{"formula": "OH-terminated α-Al2O3(0001) with 15.3 bridging OH nm⁻²", "case": "band of the bend of OH bonded to two Al (the 3rd highest in wavenumber of 4 such; 4 modes per cell) at the reacting site after the step O-H* + MoCl5 → O-MoCl4* + HCl, 1.4 nm² cell", "xc": "DFT-PBEsol", "remark": "such values missed their lab check in r2SCAN+rVV10; the product may have lower forms", "mean harmonic wavenumber weighted by IR intensity [cm^-1]": 859}